DFT results

Calculations on S replacing O in rutile SnO₂ in P4₂/mnm (zero net charge) with PBEsol yield an on-site force constant of S (softest direction) of 5.0 eV/Å², an on-site force constant of S (intermediate direction) of 15.9 eV/Å² and an on-site force constant of S (stiffest direction) of 28.0 eV/Å².